First-principles data

[GGA-PBEsol] anatase TiO2:Pb,H (1 Pb replacing Ti, 2 interstitial H, 8-formula-unit cell), most stable configuration found, fully relaxed cell (remark: the same calculation in r2SCAN+rVV10 missed its lab check; these methods wrongly put other TiO2 phases below rutile): total energy with respect to the rutile phase = -97.3 meV per formula unit
[LDA] rutile-type TiO2 with 2 Ga on the Ti sublattice and 2 Cl on the O sublattice per 8-formula-unit cell, lowest-energy arrangement identified, zero stress, space group Cm (No. 8), axes of the ideal rutile cell with a ≤ b (remark: not checked against measurements): lattice parameter a = 4.812 Å, unit cell parameter b = 4.812 Å, c-axis lattice constant = 2.949 Å, Vf.u. = 33.80 Å3, maximum angular distortion of the unit cell from 90° = 8.1 degrees
[ωB97M-V//ωB97X-D3(BJ)] gaseous CClI, name: chloroiodomethylene: weight of C-centered 2p orbitals in the vertical-ionization hole orbital = 36 %, weight of I-centered 5p orbitals in the vertical-ionization hole orbital = 29 %, weight of C-centered 2s orbitals in the vertical-ionization hole orbital = 18 %, weight of Cl-centered 3p orbitals in the vertical-ionization hole orbital = 15 %, root-mean-square (RMS) radius of the orbital from which the electron is removed in vertical ionization = 1.8 Å
[harmonic transition-state theory on r2SCAN+rVV10//rev-vdW-DF2] the reaction CHCHCHO* → CHCHCO* + H* on Cu(111) (remark: the same calculation in rev-vdW-DF2 missed its lab check on barriers): log10 kf(200 °C) in s⁻¹ = 5.8, log10 kf(300 °C) in s⁻¹ = 7.1, log10 kf(400 °C) in s⁻¹ = 8.0, 300 °C reverse rate constant per site at unit coverages, log10(k/s⁻¹) = 9.4